Simulation summary

r²SCAN+D4 run on SrZnOTe in P63mc, (11-20) surface, 6.2 Å film finished: surface energy = 0.60 J/m2
WC run on monoclinic AgPd₆Mn₂(0 0 1) surface in #12, slab thickness = 7.8 Å (remark: not the ground state; doubtful: it includes the strain energy of another functional's geometry) finished: surface energy = 2.11 J/m2
HSE06 run on tetragonal In₂ZnPd₃(1 0 1) surface in #123, slab thickness = 6.0 Å (remark: doubtful: it includes the strain energy of another functional's geometry) finished: surface energy = 1.29 J/m2
r²SCAN run on orthorhombic MoV₃(1 1 0) surface in #63, slab thickness = 4.9 Å finished: surface energy = 2.96 J/m2
r²SCAN+SOC run on Pt4PdZn5 in P4/mmm, (110) surface, 6.0 Å film (remark: doubtful: it includes the strain energy of another functional's geometry) finished: surface energy = 1.70 J/m2
MS1 run on tetragonal Ru₃Nb₂Y(1 1 0) surface in #123, slab thickness = 8.9 Å (remark: doubtful: it includes the strain energy of another functional's geometry) finished: surface energy = 2.00 J/m2
rev-vdW-DF2 run on orthorhombic LaBa₂O₃(0 0 1) surface in #71, slab thickness = 11.5 Å (remark: doubtful: it includes the strain energy of another functional's geometry) finished: surface energy = 0.56 J/m2
PBEsol run on orthorhombic AlTi₂O₅(0 0 1) surface in #63, slab thickness = 14.5 Å finished: surface energy = 1.56 J/m2
SOGGA run on LaRh2Si2N in I4/mmm, (100) surface, 8.0 Å film (remark: doubtful: it includes the strain energy of another functional's geometry) finished: surface energy = 2.01 J/m2
HSE06 run on tetragonal IrMnCaGe₂(1 0 0) surface in #119, slab thickness = 6.0 Å (remark: doubtful: it includes the strain energy of another functional's geometry) finished: surface energy = 1.25 J/m2
HSE06 run on monoclinic BiScSe₃(0 1 0) surface in #11, slab thickness = 3.9 Å finished: surface energy = 0.31 J/m2
MACE-MPA-0 (machine-learned potential) run on monoclinic BiMnCa₂O₆(0 1 0) surface in #12, slab thickness = 8.3 Å (remark: not the ground state) finished: surface energy = 1.18 J/m2
MACE-MPA-0 (machine-learned potential) run on orthorhombic Zn₃PtBa(0 1 0) surface in #36, slab thickness = 12.0 Å finished: surface energy = 0.51 J/m2
HSE06 run on trigonal Ga₂Cu₂ScMg(11-20) surface in #164, slab thickness = 6.4 Å (remark: doubtful: it includes the strain energy of another functional's geometry) finished: surface energy = 1.44 J/m2
LDA run on tetragonal CuNi₂Hf(1 0 0) surface in #139, slab thickness = 7.5 Å (remark: doubtful: it includes the strain energy of another functional's geometry) finished: surface energy = 2.53 J/m2
PBEsol run on InAl3Sb4 in R3m, (11-20) surface, 6.6 Å film finished: surface energy = 0.59 J/m2
PET-OMat-S (machine-learned potential) run on AcSCl in F-43m, (110) surface, 7.4 Å film finished: surface energy = 0.45 J/m2
LDA run on orthorhombic Cu₃NiPt(1 1 0) surface in #44, slab thickness = 8.4 Å (remark: doubtful: it includes the strain energy of another functional's geometry) finished: surface energy = 1.87 J/m2
HSE06 run on monoclinic ordered ZnSe₀.₅Te₀.₅(0 1 0) surface in #8, slab thickness = 8.3 Å finished: surface energy = 0.28 J/m2
r²SCAN run on tetragonal ordered In₀.₄Ga₀.₆Sb(1 0 0) surface in #119, slab thickness = 8.9 Å finished: surface energy = 0.49 J/m2
MACE-MPA-0 (machine-learned potential) run on rhombohedral GaLa₂Te(11-20) surface in #166, slab thickness = 6.5 Å finished: surface energy = 0.70 J/m2
r²SCAN run on orthorhombic Ga₂Co₃Ge₂(1 0 0) surface in #71, slab thickness = 9.7 Å finished: surface energy = 1.27 J/m2
PET-MAD-S 1.6 (machine-learned potential) run on hexagonal AuPd₂Y₃Mg₃(10-10) surface in #189, slab thickness = 6.4 Å finished: surface energy = 1.27 J/m2
HSE06 run on tetragonal RuMnScSi₂(1 0 0) surface in #119, slab thickness = 5.8 Å (remark: doubtful: it includes the strain energy of another functional's geometry) finished: surface energy = 2.06 J/m2